At the vdW-DF-cx level, Hf5Ni3 (P4/mmm) shows a theoretical band gap of 0.00 eV.

According to HSE06, SbSeO (I4/mmm) has a theoretical band gap of 0.52 eV.

At the HSEsol level, La2GaAl2Sb (P-6m2) shows a theoretical band gap of 0.00 eV.

According to vdW-DF-C09, α-B (R-3m) (+1.6% uniaxial strain along [11-20], other dimensions held) has a theoretical band gap of 1.56 eV. Measurements on unstrained B (phase not stated) find a band gap of 1.6 eV (298 K, indirect).